Formula & Space group & System & Functional & Result \\
\hline
Ta2LaGe2C & #123 & - & r2SCAN-L & density of states within about 0.4 eV of the Fermi energy 0.545 states/eV per atom \\
TiCu3Zn4 & P4/mmm & Li substituting for Cu (site 3 of 3), 1 in 12 & PBEsol & density of states within about 0.4 eV of the Fermi energy 0.489 states/eV per atom \\
Sn6Se5 & #12 & - & PBEsol & density of states within about 0.4 eV of the Fermi energy 0.345 states/eV per atom \\
Al6NiCoTa4 & #10 & - & BEEF-vdW & density of states within about 0.4 eV of the Fermi energy 0.710 states/eV per atom; mixing enthalpy with respect to R-3m Ta2NiAl3 and R-3m Ta2CoAl3 1.457 meV per atom \\